- orthorhombic As$_{4}$Ba$_{3}$CuTa (P2$_{1}$2$_{1}$2$_{1}$, no. 19), temperature: 300: self-consistent phonons (a learned potential corrected by PBEsol, on DFT's structure as the potential relaxed it when warm) lowest static frequency in the superlattice at 300 K by SCPH in a potential corrected to PBEsol 23 cm⁻¹, static frequency of the softest mode that doubles the cell at 300 K by SCPH in a potential corrected to PBEsol 23 cm⁻¹, static frequency of the lowest optical mode at Γ at 300 K by SCPH in a potential corrected to PBEsol 40 cm⁻¹, anharmonicity σ, with zero-point motion, at 300 K by SCPH in a potential corrected to PBEsol 0.25, volume at 300 K by SCPH in a potential corrected to PBEsol 28.28 Å³ per atom, vibrational free energy at 300 K by SCPH in a potential corrected to PBEsol -51.2 meV per atom
- rhombohedral BiLiTe$_{2}$ (R$\bar{3}$m, no. 166), temperature: 300: self-consistent phonons (a learned potential corrected by PBEsol, on DFT's structure as the potential relaxed it when warm) lowest static frequency in the superlattice at 300 K by SCPH in a potential corrected to PBEsol 17 cm⁻¹, static frequency of the softest mode that doubles the cell at 300 K by SCPH in a potential corrected to PBEsol 24 cm⁻¹, static frequency of the lowest optical mode at Γ at 300 K by SCPH in a potential corrected to PBEsol 62 cm⁻¹, static frequency of the lowest optical mode at Γ, if it's polar, at 300 K by SCPH in a potential corrected to PBEsol 62 cm⁻¹, anharmonicity σ at 300 K by SCPH as relaxed by a learned potential corrected to PBEsol 0.34, volume at 300 K by SCPH in a potential corrected to PBEsol 29.20 Å³ per atom